{"compound": "tetragonal Ag1 Al1 Ge1 Te4", "space_group": "I-4", "method": "r2SCAN+rVV10 shifted to the HSE06 gap", "long-wavelength refractive index": 3.12, "ε∞": 9.74, "RI at 589 nm": 4.25, "long-wavelength Δn": 0.025, "Δn at 589 nm": 0.039, "direct absorption edge (α = 1 μm⁻¹) [eV]": 1.79}